Within HSE06, Ni2RuAl4 (R3m, rhombohedral) is found to have a heat of formation of -0.22 eV/atom. MgCeNi2P2 (P-3m1) was studied in HSE06, where its DOS within ~0.2 eV of EF equals 0.108 states/eV per atom.